Computed values

DFT (r2SCAN) run on Mo at the coincidence-lattice interface of Ru(0001) on Ti(0001), lowest-energy site, 1 solute atom per 1.01 nm², 16:13 coincidence of surface unit cells, 13.9° in-plane rotation, Ti strained by 2.2% and 2.2% (remark: an idealized interface, with no sites tried inside the Ti) finished: r_min(Mo–Ru) measured from the solute = 2.64 Å, Bader charge of the molybdenum solute = 0.85 e, Hirshfeld magnetic moment of the molybdenum solute = 0.00 μ_B, Voronoi cell volume of the Mo solute = 13.8 Å³